Simulation summary

According to r2SCAN meta-GGA, gallium mononitride (GaN) in P6₃mc, hexagonal (wurtzite structure, in shear on (10-10) along [0001], other stresses relaxed) has a strain energy (at 1.4% shear strain) of 0.7 meV/atom, a strain energy (at 3.5% shear strain) of 4.2 meV/atom, a strain energy (at 7% shear strain) of 16.8 meV/atom, a strain energy (at 10.5% shear strain) of 37.9 meV/atom, a strain energy (at 14% shear strain) of 67.2 meV/atom and a strain energy (at 17.5% shear strain) of 104.6 meV/atom.
At the DD-RSH-CAM level, an indium substitutional on beryllium (In_Be) in bromellite (beryllium monoxide) (remark: the host's gap may be too wide; this method missed its lab check) shows a transition level above valence band (-1/-3) of 10.43 eV and a transition level below conduction band (-1/-3) of 1.25 eV.
According to B2GP-PLYP-D3(BJ)//ωB97X-D3(BJ), gaseous SrBr2 (name: strontium dibromide) (remark: not checked against measurements) has a vertical ionization energy of 9.60 eV, an adiabatic ionization energy of 8.74 eV, a vertical electron affinity of 1.02 eV, an adiabatic electron affinity of 1.19 eV and an anion vertical detachment energy of 1.31 eV.
According to ωB97M-V//r2SCAN+rVV10, the reaction C6H15OSi* + H* → C6H16OSi at a full inhibitor layer of butyl(dimethylamino)dimethylsilane (bound by SiMe2(nBu)(NMe2) + H* → SiC6H15* + C2H7N; 2.1 per nm²) on a-SiO₂ slab with 4.1 surface OH per nm² (1.45 nm² cell) (remark: r2SCAN+rVV10 missed its lab check on layers' densities and losses; a higher saddle may lie on the way; an unconfirmed saddle; one patch of a glass that a learned potential made; the saddle covers only part of the step; the slab has a lower form) has an activation barrier of 2.04 eV.
At the rev-vdW-DF2 level, the Mo(CH₃)Cl/Mo(110) adsorption system shows a shortest bond from adsorbate Mo to surface Mo of 2.46 Å, a shortest bond from adsorbate C to surface Mo of 2.40 Å, a shortest bond from adsorbate H to surface Mo of 2.10 Å, a shortest bond from adsorbate Cl to surface Mo of 2.54 Å, a Mo-C bond length within the adsorbate of 2.17 Å and a longest C-H bond length within the adsorbate of 1.14 Å.
According to r2SCAN meta-GGA, an In atom (neighbours O at 2.07, 2.10, 2.21, 2.21 and 2.27 Å; nearest metal Zn at 3.37 Å; 4.42 Å from the defect) at an O vacancy (charge +1; the missing O was bonded to 2 In and 2 Zn; nearest metals In at 1.8 Å, In at 2.3 Å, Zn at 2.5 Å, Zn at 2.9 Å and Zn at 2.9 Å) in amorphous In-Zn-O with In:Zn = 1:3 (remark: not checked against measurements; a learned potential made the glass; it may ionize in a larger cell; this method's Ga and In couplings were 30 to 70% too small in two measured radicals; the isotropic part lacks core polarization; this form is never the stable one in HSE06) has an isotropic ¹¹⁵In hyperfine coupling of 81.4 MHz, a principal ¹¹⁵In hyperfine value (smallest in size) of 80.8 MHz, a principal ¹¹⁵In hyperfine value (middle in size) of 81.2 MHz and a principal ¹¹⁵In hyperfine value (largest in size) of 82.2 MHz.
According to r2SCAN+rVV10, the reaction O(g) → O(surface) on bare Ru(101̄0) following oxygen adsorption, 8.7 × 10¹⁴ cm⁻² O added (0.92 nm² cell) (remark: this method missed its lab check; r2SCAN+rVV10's magnetism here may be an artefact) has a mean reaction energy (from zero up to this coverage) of -5.64 eV.
At the ωB97X-D3(BJ) level, gaseous W(N2)⁻ (quartet, anion of: (dinitrogen)tungsten) (remark: a ground state's spin is unsure) shows a W-N distance (center to ligand) of 1.919 Å.
According to r2SCAN meta-GGA, an O atom (neighbours Ga at 1.90 Å (which has 5 O), Zn at 2.16 Å (4 O), In at 2.16 Å (5 O), Zn at 2.17 Å (5 O); 2.49 Å from the defect) at an O vacancy (charge +2; the missing O was bonded to 3 In and 1 Ga; nearest metals In at 2.3 Å, In at 2.3 Å, Ga at 2.5 Å, In at 2.6 Å and In at 3.4 Å) in amorphous indium gallium zinc oxide with an atomic ratio of In:Ga:Zn = 5:1:3 (remark: such values missed their lab check; a learned potential made the glass) has a quadrupole coupling C_Q of ¹⁷O of 3.78 MHz and a field-gradient asymmetry η of 0.73.
According to PBE0-D3(BJ)//ωB97X-D3(BJ), the gas-phase dissociative ionization e⁻ + SiMe2(OiPr) → SiMe2⁺ + OiPr + 2 e⁻ (remark: not checked against measurements) has a thermochemical threshold energy at 0 K of 11.40 eV.
At the HSE06 + Boltzmann transport with a constant mean free path level, Ca2Au2Pb in P4/mbm (r2SCAN structure) (remark: the same calculation in r2SCAN missed its lab check; the mean Hall coefficient's sign depends on the scattering that is assumed) shows an ordinary weak-field Hall coefficient at 295 K (negative if electron-like) (field along a) of -0.716 ×10⁻¹⁰ m³/C, an ordinary weak-field Hall coefficient at 295 K (negative if electron-like) (field along c) of -1.20 ×10⁻¹⁰ m³/C and an ordinary weak-field Hall coefficient at 295 K (negative if electron-like) (averaged over directions) of -0.879 ×10⁻¹⁰ m³/C.
At the rev-vdW-DF2 level, the reaction Sc(C2H4)Cp2* → ScCp2* + C2H4* on Al/Sc-terminated Al3Sc(111) (remark: this method puts whole depositions too far uphill) shows a reaction energy (each species adsorbed separately) of -0.43 eV.
At the HSE06-D3(BJ)//r2SCAN+rVV10 level, the reaction Ga* + Hacac(g) → Ga(acac)* + H* (on O) at a top Ga atom (originally bonded to 3 O) on bare β-Ga2O3(010) (1.37 nm² cell) (remark: not checked against measurements; the surface is metastable, as it has a lower form) shows a reaction energy of the ligand's uptake of -3.24 eV.
At the HSE06 on r2SCAN geometries level, an H atom (neighbours Ga at 1.59 Å (which has 4 O); nearest O at 2.83 and 2.85 Å) at an O vacancy holding one H (charge 0; as H on metal; the missing O was bonded to 2 Ga and 1 Zn; nearest metals Ga at 1.8 Å, Ga at 2.0 Å, Zn at 2.3 Å, In at 3.4 Å and In at 3.9 Å) in amorphous InGaZnO4 of low density (5.24 g/cm³) (remark: a learned potential made the glass; it may ionize in a larger cell; this form is never the stable one in HSE06) shows a net s spin on the atom (in its PAW sphere) of 0.015 electrons.
At the ωB97M(2)//PBE0-D3(BJ) level, the gas-phase reaction Hf(NCO)4 → Hf(NCO)3 + NCO (remark: not checked against measurements) shows a bond dissociation enthalpy at 298 K of 532.1 kJ/mol.
At the r2SCAN+rVV10 level, the reaction Zr* + PMe3(g) → Zr(PMe3)* at the added Zr atom (originally bonded to 6 F) on (100) surface of β-ZrF₄ with one ZrF₄ unit added (1.54 nm² cell) (remark: not checked against measurements; a state may be metastable) shows a reaction energy of the ligand's uptake of -1.50 eV.
At the PW6B95-D3(BJ)//ωB97X-D3(BJ) level, the homogeneous gas-phase protolytic reaction between SiH(CH₃)₃ and HCOOH producing Si(CH₃)₃(OCHO) and H₂ shows a reaction enthalpy at 298 K of -96.9 kJ/mol.
At the LAK ΔSCF on r2SCAN geometries level, a W atom (bonded to 1 H at 1.97 Å, 2 O at 2.00 to 2.60 Å and 6 W at 2.68 to 3.29 Å; bonded to the added H; in the electrode's outer plane that the polarization points towards) at H on O's site (1.1 Å outside the electrode's outer plane that the polarization points towards) in a stack of orthorhombic Hf0.5Zr0.5O2 between W(001) electrodes with 6.0 more O per nm² (remark: atoms' shifts narrowly missed their lab check; one small model of the interface; the stack has a lower, rebuilt form; includes a wider rearrangement of the stack) shows a core-level W 4f7/2 binding energy (from the Fermi level, calibrated to one measured line) of 31.37 eV and a core-level W 4f binding-energy shift (relative to the mean line inside the electrode without the defect) of 0.33 eV.
According to DFT (PBEsol), Ga-doped polar orthorhombic Hf₀.₅Zr₀.₅O₂ (Pca2₁) with Ga on 6.25% of cation sites and charge-compensating vacancies on 1.56% of O sites ((001) film at -1% biaxial strain, one quasi-random Hf15Zr15Ga2O63 cell) (remark: not checked against measurements) has a lattice constant a of 5.183 Å, a lattice constant b of 4.973 Å and a lattice constant c of 5.086 Å.
At the ωB97M-V//ωB97X-D3(BJ) level, the gas-phase dissociation TaOF2⁺ → TaF2 + O⁺ (remark: not checked against measurements; a ground state's spin is unsure) shows a dissociation energy at 0 K of 12.72 eV.
According to LAK on r2SCAN geometries, a Zn atom (bonded to 5 O; 2.75 Å from the defect) at interstitial H (charge +1; as a hydroxyl; nearest metals In at 2.5 Å, In at 2.7 Å, In at 2.7 Å, In at 2.7 Å and Zn at 2.7 Å) in amorphous indium gallium zinc oxide with an atomic ratio of In:Ga:Zn = 2:2:1 (remark: such values missed their lab check; a learned potential made the glass; includes a lasting rearrangement of the glass) has a quadrupole coupling C_Q of ⁶⁷Zn of -14.3 MHz.
At the r2SCAN+rVV10 level, the etch step (*Si)2(*SiBr)SiBr + Br(g) → (*Si)2SiBr2 + *SiBr• (Br• breaking the Si-Si dimer bond) on Si(100)-(2×1):Br with one Br on each dimer atom (1.18 nm² cell) (remark: not checked against measurements; without the halogen atom's spin-orbit coupling) shows an adsorption energy before reaction (negative if bound) of -0.37 eV.
At the LC-ωPBE-D3(BJ)/SMD//B3LYP-D4 with no outer waters level, the aqueous conversion of [Mg(NO3)(H2O)5]⁺ (octahedral, singlet, ligand bound by 1 O) to [Mg(NO3)(H2O)4]⁺ (octahedral, singlet, ligand bound by 2 O) (balanced by liquid water; ligand, in any protonation state: nitrate) (remark: not checked against measurements) shows a standard Gibbs energy change at 25 °C of 0.2 kJ/mol.
At the PBEsol ΔSCF on r2SCAN geometries level, the chlorine–vacancy complex (Cl_O–V_Zr) in monoclinic zirconium(IV) oxide (charge -3, on the O site with 3 Zr at 2.05 to 2.16 Å, atom: Cl with 2 Zr at 2.50 to 2.59 Å and 9 O at 2.74 to 3.15 Å, part of the defect) (remark: such values missed their lab check, which had only other elements) shows a core-level Cl 2p binding-energy shift (relative to Cl on O's site at charge +1) of -1.66 eV.